Simulation summary

| Compound | Case | Functional | Remark | Initial-state As 3d binding-energy shift from the perfect crystal (mean over 2 atoms 3.5 Å from the defect's centre, the lower in value of 2 sorts there) [eV] | Initial-state As 3d binding-energy shift from the perfect crystal (one atom 3.5 Å from the defect's centre, the higher in value of 2 sorts there) [eV] | Initial-state As 3d binding-energy shift from the perfect crystal (mean over 2 atoms 4.5 Å from the defect's centre) [eV] | Initial-state As 3d binding-energy shift from the perfect crystal (one atom 5.3 Å from the defect's centre) [eV] | Initial-state As 3d binding-energy shift from the perfect crystal (one atom 6.0 Å from the defect's centre) [eV] |
|---|---|---|---|---|---|---|---|---|
| zinc-blende GaAs | Si–Si complex (Si_As–Si_As), in the q = 0 charge state | r2SCAN | such values missed their lab check; the ground state's spin is unsure; one k-point can split like atoms by about 0.3 eV | -0.17 | -0.10 | -0.13 | -0.06 | 0.03 |